Calculated properties

Task: estimate the DFT-r2SCAN result for a Zn atom (bonded to 4 O; 2.47 Å from the defect) at an O vacancy (charge +2; the missing O was bonded to 1 Ga and 2 Zn; nearest metals Zn at 1.8 Å, Ga at 2.4 Å, Zn at 2.5 Å, Zn at 2.7 Å and Ga at 2.8 Å) in amorphous 1:3:6 indium-gallium-zinc oxide (remark: such values missed their lab check; a learned potential made the glass; includes a lasting rearrangement of the glass).
Answer: nuclear quadrupole coupling constant C_Q of ⁶⁷Zn -30.2 MHz and electric field gradient asymmetry parameter 0.58

Task: estimate the rev-vdW-DF2 result for an ordered monolayer of the phosphonic acid C6H7O3P (R-PO(OH)2 → RPO3H* + H*, R = phenyl, H* on a surface anion) on bare tetragonal SrTiO3(001), TiO2-ended (3.3 molecules per nm², 1 per cell) (remark: not checked against measurements).
Answer: per-molecule reaction energy ΔEr (from the uncoated surface and gaseous reactant, ΔEr < 0 favorable) -3.33 eV and monolayer formation energy per unit area from the uncoated surface and the gas (negative if favourable) -11.0 eV/nm²

Q: What does DD-r²SCAN give for the N interstitial neighboring substitutional As in c-elemental silicon (total spin moment of 0 μB in the +2 charge state and 1 μB in the +1 charge state) (remark: one charge is never the lowest (negative U); the pair isn't bound at some charges)?
A: The trap level Et − Ev (2+/+) is 0.15 eV and the trap depth Ec − Et (2+/+) is 1.00 eV.

Q: What does PBEsol on HSE06 geometries give for N replacing O neighboring F replacing O in o-hafnium(IV) oxide in No. 29 (charge -1, spin 1/2, on the O site with 3 Hf at a mean 2.10 Å and the O site with 4 Hf at a mean 2.18 Å, about C1 symmetry, nucleus: Hf with 7 O at 2.04 to 2.24 Å, 3.37 Å from the atom with the most spin) (remark: hardly checked against measurements for such a metal; this charge is never the stable one; the electron may be partly the host's own; the orbital term is left out, and may be large; the isotropic part lacks core polarization)?
A: The isotropic hyperfine coupling constant of ¹⁷⁷Hf is 31.7 MHz and the ¹⁷⁷Hf anisotropic hyperfine parameter b (A∥ = a + 2b) is -1.13 MHz.

Q: What does RPBE on r²SCAN geometries give for Sn migration by the interstitial mechanism in TaC in Fm-3m (remark: not checked against measurements)?
A: The Em (3D) is 3.86 eV, the solution energy at the highest saddle point, relative to bulk Sn is 16.57 eV, the energy of the true interstitial relative to the lowest-energy configuration, in which it occupies a host site is 2.52 eV and the migration barrier for purely interstitial diffusion, without occupying a host lattice site is 1.34 eV.

Q: What does DFT-HSE06 give for the H interstitial neighboring the H interstitial in cubic yttrium sesquioxide in No. 206 (charge +1, spin 1/2, about C1 symmetry, nucleus: O with 4 Y at 2.24 to 2.32 Å and 1 H at 2.54 Å, 2.54 Å from the atom with the most spin) (remark: this charge is never the stable one)?
A: The isotropic hyperfine parameter a for ¹⁷O is -12.8 MHz, the anisotropic ¹⁷O hyperfine coupling constant b (A∥ = a + 2b) is -9.08 MHz, the ¹⁷O NQCC is -1.22 MHz, the asymmetry parameter η is 0.44, the net spin within the atom's Voronoi cell is 0.051 electrons and the s-orbital spin population in the atom's PAW sphere is 0.002 electrons.

Q: What does transition-state theory on PBEsol with r²SCAN+rVV10's prefactor give for a single W adatom on Cu(111) with Sb in a quarter of its top layer (remark: not checked against measurements; the adatom is metastable, as it's lower once it enters or rearranges the surface; functionals disagree on its spin; the added element's arrangement is assumed)?
A: The surface-diffusion hop rate per path, lowest-barrier direction, 25 °C is 1400 s⁻¹, the surface-diffusion hop rate per path, lowest-barrier direction, 100 °C is 110000 s⁻¹, the surface-diffusion hop rate per path, lowest-barrier direction, 250 °C is 1.6e+07 s⁻¹ and the surface-diffusion hop rate per path, lowest-barrier direction, 400 °C is 2.6e+08 s⁻¹.

Task: estimate the DFT-PBEsol result for the band of the bend of OH bonded to two Al (mixed with the Si-O stretch of O bonded to two Al and Si; the 2nd highest in wavenumber of 3 such; one mode per cell) at the reacting site before the step O-SiMe3* + Al2Me6 → O-Al2Me5* + SiMe4 (earlier: SiMe3(NMe2) binds at O-H and loses NMe2 as HNMe2) on hydroxylated α-Al2O3(0001) surface with 15.3 bridging OH groups per nm² (computational cell 1.4 nm² in area) (remark: not checked against measurements; rough, from few k-points).
Answer: IR intensity per cell summed over both in-plane directions 310 km/mol

Task: estimate the PBE0-D3(BJ)//ωB97X-D3(BJ) result for the gas-phase ion-pair formation e⁻ + Ni(NMe2)2 → Ni(NMe2)⁻ + NMe2⁺ (rearranged) + e⁻ (remark: not checked against measurements; a ground state's spin is unsure).
Answer: thermochemical threshold at 0 K 7.90 eV

Task: estimate the ωB97M-V/C-PCM//B3LYP-D4 with no outer waters and a literature proton hydration energy result for the dissociation of [Pb(C5H7O2)(H2O)3]⁺ into [Pb(C5H7O2)(OH)], 2 H2O and H⁺ in aqueous solution (ligand, in any protonation state: acetylacetonate) (remark: the same calculation in ωB97M-V/SMD missed its lab check).
Answer: acid dissociation constant (pKa) at 25 °C 5.9

Task: estimate the transition-state theory with Eckart tunneling on PW6B95-D3(BJ)//ωB97X-D3(BJ) result for the gas-phase ligand exchange CpMo(CO)2(allyl) + SiH(CH3)3 → CpMo(CO)2H + Si(CH2CHCH2)(CH3)3 (remark: not checked against measurements).
Answer: log10 k_HPL at 100 °C (k in cm³/molecule/s) -39.5, log10 k_HPL at 200 °C (k in cm³/molecule/s) -34.4, log10 k_HPL at 300 °C (k in cm³/molecule/s) -31.1 and log10 k_HPL at 400 °C (k in cm³/molecule/s) -28.8

Task: estimate the DFT-HSE06 result for a near-interface Ga vacancy, Al2O3 on As-terminated (001) In0.5Ga0.5As (5.4 Å deep in In0.5Ga0.5As, measured from interface 1 (upper As-terminated (001) face of In0.5Ga0.5As against Al2O3), 4 As neighbours) (remark: one site in one model; one charge is only metastable; the defect moves or rebonds away from this site; this method missed its lab check; includes rebonding).
Answer: configuration-coordinate difference ΔQ between the +1 and -3 charge states 26.8 amu^½ Å

Q: What does HISS give for interstitial O near SiO2 on the (0001)/(000-1) faces of 4H-SiC, model 3 (0.7 Å into the amorphous SiO2 from interface 1, the Si face, (0001), of 4H-SiC against SiO2, bonded to 1 C + 1 Si at charge +2, bonded to 2 Si at charge -2) (remark: one site in one model; a metastable level in HSE06; the same calculation in HSE06 missed its lab check)?
A: The thermodynamic charge-state transition energy (+2/+1) measured from the valence band top of 4H-SiC is 0.93 eV and the thermodynamic charge-state transition energy (+1/0) measured from the valence band top of 4H-SiC is 0.58 eV.

Task: estimate the RPBE//rev-vdW-DF2 result for the dissociation of adsorbed SiH3CH3 into adsorbed CH3 and SiH3 on the Co/Si-terminated CoSi(100) surface bearing 2.6 acetylacetonate (acac) per nm² (1.56 nm² cell, acac: acetylacetonate) (remark: no saddle, and the path may rise further).
Answer: energy of the highest point on the proposed reaction path with respect to the isolated adsorbed products 0.22 eV and highest energy on the proposed pathway, relative to the vapor-phase reactant 1.64 eV

Q: What does r²SCAN + a Boltzmann size-effect model give for YCoGe2 in Cmcm ((101) top surface, current along [10-1], single crystal with fully diffuse surfaces) (remark: not checked against measurements; its bulk resistivity comes from a calculation that missed its lab check)?
A: The ρ_film (5 nm, 295 K) is 26.2 μΩ·cm, the ρ_film (10 nm, 295 K) is 20.8 μΩ·cm and the ρ_film (20 nm, 295 K) is 18.1 μΩ·cm.

Q: What does HSE06 on r²SCAN+rVV10 geometries give for polar o-HfO2 with 6.25% of the cations replaced by Sc and 1.56% of the O sites left vacant as compensation ((001) film, +1% biaxial strain, one Hf30Sc2O63 SQS, lowest-barrier unconstrained switching path found, 32 f.u.)?
A: The computed band gap (at the transition state) is 5.34 eV.